Mg2SnZnO4 (space group Pmm2, No. 25), point defect Al_Zn, 1/4 substitution / LDA (remark: doubtful: it includes the strain energy of another functional's geometry) / substitution energy -2.2 eV
Mg6InSn (space group P4/mmm, No. 123), point defect Pb_In, 1/8 substitution / r2SCAN / substitution energy 0.2 eV
BaCu3InS4 (space group Ama2, No. 40), point defect Al_In, 1/4 substitution / AM05 (remark: doubtful: it includes the strain energy of another functional's geometry) / substitution energy -1.3 eV
ScGa2AlN4 (space group Amm2), P substituting for N (next to 1 Al, 2 Ga and 1 Sc), 1 in 16 / PBEsol / substitution energy 2.4 eV